Computed values

With RPBE at r2SCAN's lattice, we obtain for a nearest-neighbor B(Ga)–As(N) pair in gallium mononitride (Cs geometry, charge q = 0) a mean separation of the defect's boron atom from 3 neighbouring nitrogen atoms of 1.623 Å.